Computed values

1. pristine tungsten (110) substrate, surface W atom (bonded to H and 10 W, and to Ge of the adsorbate; level with the adsorbate-free surface's top heavy atom; one of 3 alike) beside reacted GeH4 (split into GeH (on W) and 3 × H (on W)), coverage = 0.88/nm2: r2SCAN+rVV10 (remark: other products may be lower) tungsten–hydrogen bond length 1.99 Å, W-W bond length (min) 2.70 Å, upper end of the W–W bond-length range 3.32 Å, r(W_surf–Ge_ads) 2.51 Å